compound & space group & system & theory & remark & surface energy [J/m2] \\
\hline
(10$\bar{1}$0) Al$_3$RhCa$_2$ surface & P6$_3$/mmc, No. 194 & 4.8-Å-thick slab & HSE12s & doubtful: it includes the strain energy of another functional's geometry & 0.95 \\
(010) MnAg$_3$F$_7$ surface & Cm, No. 8 & 3.5-Å-thick slab & PBEsol & - & 0.35 \\
Sr4AuGa & P4/mmm & (110) surface, 8.2 Å film & WC & doubtful: it includes the strain energy of another functional's geometry & 0.65 \\
(110) AgCo$_5$Ti$_4$ surface & P4/mmm, No. 123 & 6.3-Å-thick slab & r2SCAN+rVV10 & doubtful: it includes the strain energy of another functional's geometry & 2.32 \\
W4Ir5Zn & P4/mmm & (110) surface, 7.8 Å film & PBEsol & - & 3.57 \\
(100) YLa$_2$Mg surface & I$\bar{4}$m2, No. 119 & 9.9-Å-thick slab & HSE06 & doubtful: it includes the strain energy of another functional's geometry & 0.77 \\
(001) TiBaO$_3$ surface & C2/c, No. 15 & 11.9-Å-thick slab & HSE06 & - & 0.58 \\
(101) CuAg$_9$ surface & P4/m, No. 83 & 13.5-Å-thick slab & r2SCAN & - & 1.14 \\
(100) Hg$_2$CdS$_3$ surface & Cmc2$_1$, No. 36 & 6.2-Å-thick slab & MS1 & doubtful: it includes the strain energy of another functional's geometry & 0.14 \\
Ca2Ni2Ga3 & C2/m & (100) surface, 8.9 Å film & SG4 & doubtful: it includes the strain energy of another functional's geometry & 1.14 \\
YbAu2Si2 & I4/mmm & (100) surface, 8.5 Å film & HSE06 & doubtful: it includes the strain energy of another functional's geometry & 1.03 \\
(110) beta-DyH$_2$ surface & - & 3.7-Å-thick slab & SevenNet-l3i5 (machine-learned potential) & - & 0.83 \\
(100) Zn$_2$MgSrF$_8$ surface & Cmmm, No. 65 & 10.1-Å-thick slab & HSE06 & - & 0.56 \\
(10$\bar{1}$1) Fe$_7$V$_6$ surface & R$\bar{3}$m, No. 166 & 3.9-Å-thick slab & PBEsol & doubtful & 3.30 \\
(11$\bar{2}$0) SnZrScC surface & P$\bar{6}$m2, No. 187 & 5.0-Å-thick slab & PBEsol & - & 1.97 \\
(001) CoCr$_2$ surface & I4/mmm, No. 139 & 11.1-Å-thick slab & optB88-vdW & doubtful: it includes the strain energy of another functional's geometry & 3.65 \\